DFT results

Compound  Space group  Case  Functional  Average volume per atom [Å^3/atom]
ScInAlN3  No. 44  uniaxially strained by -1.5% along [001]  SevenNet-l3i5 (machine-learned potential)  11.0